Computed values

When P substituting for N (next to 3 Al and 3 Sc) in Sc2In2Al3N7 (R-3m) (14.3% P) is calculated with DFT-r2SCAN, the lattice constant a is 3.142 Å, the lattice constant c is 55.68 Å, the mean distance from the doped site to its 6 nearest neighbours is 2.510 Å and the change in volume per atom is 8.582 %.